DFT results

Crystal	Space group	Case	Theory	Remark	Result
WCuAl₂	P4/mmm, no. 123	-	OFR2	-	electronic DOS in a window of about ±0.2 eV centered on the Fermi energy 0.667 states/eV per atom; average electron speed at the Fermi level 3.501 10⁵ m/s
rock-salt scandium monoselenide	Fm3̄m, no. 225	biaxially strained by -1% in the (001) plane	LAK	-	electronic DOS in a window of about ±0.2 eV centered on the Fermi energy 0.613 states/eV per atom; average electron speed at the Fermi level 6.556 10⁵ m/s; E(ε) − E(0) 3.773 meV per atom; ⟨σ∥⟩ (tension positive) -2.364 GPa
Mg₂LaZn₂	I4/mmm, no. 139	-3% biaxial strain parallel to (110), zero out-of-plane strain	HISS+SOC	-	electronic DOS in a window of about ±0.2 eV centered on the Fermi energy 0.614 states/eV per atom; E(ε) − E(0) 18.08 meV per atom; ⟨σ∥⟩ (tension positive) -4.389 GPa
Hf₃S₂Se₂Te₂	P3m1, no. 156	-	r2SCAN+rVV10	-	electronic DOS in a window of about ±0.2 eV centered on the Fermi energy 0.162 states/eV per atom
AlBr₂I	P6₃/mmc, no. 194	-	TPSS	-	electronic DOS in a window of about ±0.2 eV centered on the Fermi energy 0.795 states/eV per atom
Ag2Cu3	R-3m	-	DFT-HSE06	-	electronic DOS in a window of about ±0.2 eV centered on the Fermi energy 0.210 states/eV per atom
ordered Zr₁.₅Ti₁.₅Te₂	Amm2, no. 38	-	r2SCAN-L	doubtful	electronic DOS in a window of about ±0.2 eV centered on the Fermi energy 0.521 states/eV per atom
Zr4RuCu	Cmmm	-	DFT (LDA)	-	electronic DOS in a window of about ±0.2 eV centered on the Fermi energy 0.664 states/eV per atom
LaPtAs	I41md	-	OFR2	-	electronic DOS in a window of about ±0.2 eV centered on the Fermi energy 0.452 states/eV per atom
Al2B3N4Sb	Imm2	-	optB88-vdW	-	electronic DOS in a window of about ±0.2 eV centered on the Fermi energy 0.112 states/eV per atom
NbAgCo₄	F4̄3m, no. 216	fixed NbAgCu₄ cell	WC	-	electronic DOS in a window of about ±0.2 eV centered on the Fermi energy 1.474 states/eV per atom; electron spin polarization in an energy window around EF -60.38 %; highest spin moment of any atom 1.152 Bohr magnetons
Zr2N	P-3m1	-	MS-PBEl	-	electronic DOS in a window of about ±0.2 eV centered on the Fermi energy 0.954 states/eV per atom; average electron speed at the Fermi level 2.616 10⁵ m/s; relative energy vs. the P42/mnm polymorph 44.24 meV per atom
Zn₃Ir	I4/mmm, no. 139	fixed Zn₃Al cell	DFT (LDA)	-	electronic DOS in a window of about ±0.2 eV centered on the Fermi energy 0.382 states/eV per atom; average electron speed at the Fermi level 6.716 10⁵ m/s
BaMg3La2	P4/mmm	-4.5% uniaxial strain along [110], other dimensions held	DFT-HSE06	-	electronic DOS in a window of about ±0.2 eV centered on the Fermi energy 0.798 states/eV per atom; E(ε) − E(0) 14.13 meV per atom; uniaxial stress (+ tensile, − compressive) -2.944 GPa
HfV₃Ga₂C₂	P3m1, no. 156	-	DFT-HSE06	-	electronic DOS in a window of about ±0.2 eV centered on the Fermi energy 0.355 states/eV per atom
Sn₂TiTe₆	C2/m, no. 12	-	DFT-HSE06	-	electronic DOS in a window of about ±0.2 eV centered on the Fermi energy 0.514 states/eV per atom
Zr₄InB₂Se	P6̄m2, no. 187	fixed Zr₄InC₂Se cell	DFT-r2SCAN	-	electronic DOS in a window of about ±0.2 eV centered on the Fermi energy 0.427 states/eV per atom
CoMn₂Ni	P4/mmm, no. 123	fixed CoPt₂Ni cell	HISS	-	electronic DOS in a window of about ±0.2 eV centered on the Fermi energy 0.282 states/eV per atom; electron spin polarization in an energy window around EF -26.14 %; highest spin moment of any atom 4.202 Bohr magnetons
TaAgCu₂	Fm3̄m, no. 225	-	vdW-DF	-	electronic DOS in a window of about ±0.2 eV centered on the Fermi energy 0.427 states/eV per atom; average electron speed at the Fermi level 4.229 10⁵ m/s
Ba₂Rh₂Zn	R3̄m, no. 166	-	optB88-vdW	doubtful	electronic DOS in a window of about ±0.2 eV centered on the Fermi energy 0.706 states/eV per atom
Cu2NiCo	P4/mmm	-	DFT-HSE06	-	electronic DOS in a window of about ±0.2 eV centered on the Fermi energy 0.249 states/eV per atom; electron spin polarization in an energy window around EF -4.88 %; highest spin moment of any atom 2.425 Bohr magnetons
Cd₂Au₃Si	R3̄m, no. 166	fixed Cd₂Ni₃Si cell	rVV10+SOC	-	electronic DOS in a window of about ±0.2 eV centered on the Fermi energy 0.178 states/eV per atom
ZrPdAg2	I4/mmm	-	DFT-HSE06	-	electronic DOS in a window of about ±0.2 eV centered on the Fermi energy 0.457 states/eV per atom; average electron speed at the Fermi level 4.455 10⁵ m/s
Y₂PtP	Amm2, no. 38	fixed Ca₂PtP cell	DFT-PBEsol	-	electronic DOS in a window of about ±0.2 eV centered on the Fermi energy 0.542 states/eV per atom; average electron speed at the Fermi level 3.352 10⁵ m/s; ħω_p (directional average) 2.967 eV; ρ × λ (directional average) 21.80 10⁻¹⁶ Ω m²
BaSrPdGa	R3m, no. 160	-	vdW-DF	doubtful: it relaxed to a cell whose proportions differ from the given one's by over 8%	electronic DOS in a window of about ±0.2 eV centered on the Fermi energy 0.922 states/eV per atom; average electron speed at the Fermi level 3.375 10⁵ m/s
Ta₂Se	P4/nmm, no. 129	+3% biaxial strain parallel to (001), zero out-of-plane strain	r2SCAN+D3(BJ)	-	electronic DOS in a window of about ±0.2 eV centered on the Fermi energy 0.532 states/eV per atom; E(ε) − E(0) 37.64 meV per atom; ⟨σ∥⟩ (tension positive) 10.21 GPa
Pt₃InSb	P6̄m2, no. 187	fixed Ni₃InSb cell	DFT-HSE06	-	electronic DOS in a window of about ±0.2 eV centered on the Fermi energy 0.249 states/eV per atom
SrZn₅	F4̄3m, no. 216	-	DFT-PBEsol	-	electronic DOS in a window of about ±0.2 eV centered on the Fermi energy 0.365 states/eV per atom
Ta3W	Immm	-	HSEsol+SOC	-	electronic DOS in a window of about ±0.2 eV centered on the Fermi energy 0.747 states/eV per atom; average electron speed at the Fermi level 5.598 10⁵ m/s
Sc6Sn2O	Fm-3m	-	DFT-PBEsol	-	electronic DOS in a window of about ±0.2 eV centered on the Fermi energy 1.246 states/eV per atom; G_VRH 35.58 GPa; VRH Young's modulus 94.05 GPa; elastic constant C11 117.5 GPa; elastic constant C12 73.04 GPa; elastic constant C44 48.82 GPa
TaPd₂	Immm, no. 71	-1.5% strain applied along the [001] axis	DFT-r2SCAN	-	electronic DOS in a window of about ±0.2 eV centered on the Fermi energy 0.560 states/eV per atom; average electron speed at the Fermi level 5.450 10⁵ m/s; E(ε) − E(0) 2.705 meV per atom; uniaxial stress (+ tensile, − compressive) -3.872 GPa
CdI2-type titanium ditelluride	-	-	DFT (LDA)	-	electronic DOS in a window of about ±0.2 eV centered on the Fermi energy 0.492 states/eV per atom; average electron speed at the Fermi level 4.512 10⁵ m/s